{"formula": "amorphous InGaZnO4 of low density (5.53 g/cm³)", "case": "Zn atom (bonded to 3 O and 1 H; to 4 O without the defect; 1.78 Å from the defect) at an O vacancy holding one H (charge +1; as H on metal; the missing O was bonded to 1 Ga and 3 Zn; nearest metals Ga at 1.9 Å, Zn at 2.1 Å, Zn at 2.7 Å, Zn at 3.3 Å and Zn at 3.4 Å)", "xc": "DFT (r2SCAN)", "remark": "such values missed their lab check; a learned potential made the glass", "⁶⁷Zn quadrupolar coupling constant C_Q [MHz]": 28.7, "asymmetry parameter η of the electric field gradient tensor": 0.79}